With harmonic transition-state theory on rev-vdW-DF2, we obtain for the reaction Rh(MeCp)(chd)* → Rh(cyclo[C(CH2)CHCHCHCH])(chd)* + H* on Rh(100) (chd: 1,3-cyclohexadiene) (remark: this method missed its lab check on barriers) a log₁₀ of the surface reaction probability per collision from the gas phase at 300 °C of 0.0.
Calculations on the reaction RuCp2* → Ru(cyclo[CCHCHCHCH])(Cp)* + H* on Ru(0001) precovered with 7.5 CO per nm² (A = 1.59 nm²) with harmonic transition-state theory on optB88-vdW//rev-vdW-DF2 (remark: the same calculation in rev-vdW-DF2 missed its lab check on clean surfaces' barriers; any barrier to entering the layer is left out; may be too fast, as any rise to the separated fragments isn't counted) yield a decadic logarithm of the reactive sticking coefficient at 300 °C in the absence of blocking by the layer of 0.0.
With harmonic transition-state theory on RPBE//rev-vdW-DF2, we obtain for the elementary step CH3OH* → CH3* + OH* over Mo(110) in the presence of 1.7 preadsorbed C6H6 species per nm² (A = 1.75 nm²) (remark: the program warned about an electronic state; any barrier to entering the layer is left out) a decadic logarithm of the reactive sticking coefficient at 300 °C in the absence of blocking by the layer of -10.6.
With harmonic transition-state theory on rev-vdW-DF2, we obtain for the reaction Ti(N(CH3)2)3(Cp)* → Ti(CH3NCH2)(N(CH3)2)2(Cp)* + H* on Si-terminated C54-TiSi2(111) precovered with 8.8 Cl per nm² (A = 1.82 nm²) (remark: this method missed its lab check on clean surfaces' barriers; the surface itself rearranges; counts from the reactant's rearranged layer; may include a further rebuilding of the surface; any barrier to entering the layer is left out; only an estimate, as no saddle converged; may be too fast, as any rise to the separated fragments isn't counted) a decadic logarithm of the reactive sticking coefficient at 300 °C in the absence of blocking by the layer of -3.0.
With harmonic transition-state theory on RPBE//rev-vdW-DF2, we obtain for the reaction Zn(C2H5)2* → Zn(C2H5)* + C2H5* on Ir(111) precovered with 6.8 Cl per nm² (1.03 nm² cell) (remark: the saddle is mainly another motion than the bond's breaking; may be too fast, as any rise to the separated fragments isn't counted) a decadic logarithm of the reactive sticking coefficient at 300 °C in the absence of blocking by the layer of -10.3.
Calculations on the dissociation of adsorbed SiCl4 into adsorbed SiCl3 and Cl on I-covered, Si-terminated tetragonal MoSi2(112) (5.6 I nm⁻²) (A = 1.24 nm²) with harmonic transition-state theory on RPBE//rev-vdW-DF2 (remark: the barrier may be too high, as the path starts above the reactants' lowest state; the surface itself rearranges; the layer rearranges into a higher form than its reference, and a lower one may exist; the search may have missed a lower arrangement of the layer; may be too fast, as any rise to the separated fragments isn't counted) yield a decadic logarithm of the reactive sticking coefficient at 300 °C in the absence of blocking by the layer of -38.4.
Calculations on the reaction SiH3CH3* → SiH2CH3* + H* on Si-terminated NbSi2(10-12) precovered with 7.8 CH3 per nm² (1.53 nm² cell) with harmonic transition-state theory on RPBE//rev-vdW-DF2 (remark: the barrier may be far too high, as the path may not begin at the reactant's lowest pose; the surface itself rearranges; the layer rearranges into a higher form than its reference, and a lower one may exist; may include a further rebuilding of the surface; any barrier to entering the layer is left out) yield a decadic logarithm of the reactive sticking coefficient at 300 °C in the absence of blocking by the layer of -15.5.